DFT results

Compound	System	Theory	min. W-N bond distance [Å]	W-N bond length (max) [Å]	Height along the surface normal, measured from the adsorbate-free slab's topmost heavy atom [Å]
(101) surface of α-cristobalite SiO2 with a single-silanol density of 4.9 nm⁻²	W atom (in a molecule with no bond to the surface; bonded to 4 N) of intact adsorbed W(NtBu)2(NMe2)2, coverage = 0.61/nm2	r2SCAN+rVV10	1.75	2.01	3.0